vanadium disilicide [P6222, no. 180], interstitial carbon, most favorable position, C surrounded by 4 Si and 4 V atoms by r2SCAN => shortest carbon-silicon distance 1.93 Å, shortest carbon-vanadium distance 2.47 Å, distance from C to the nearest ideal Si lattice site 1.66 Å